Compound  Case  Theory  Remark  Enthalpy of activation at 298 K (singlet pathway, from separated reactants) [kJ mol⁻¹]
the gas-phase reaction MoCp2 + Si(NH2)4 → MoH(NHSi(NH2)3)Cp2  second reactant: a molecular model of an amino group; surface modeled: silicon nitride  ωB97M-V//ωB97X-D3(BJ)  not checked against measurements  64.5
gas-phase reaction ZrF₄ + CH₃OH → Zr(CH₃O)F₃ + HF  -  PW6B95-D3(BJ)//ωB97X-D3(BJ)  the same calculation in ωB97M-V missed its lab check on activation energies; the saddle lies below the separated products  -1.9